Computed values

Within r²SCAN, AgCuAlGaSe2Te2 (P2, monoclinic) (2 + 2 superlattice) is found to have an enthalpy of formation of -0.49 eV atom⁻¹.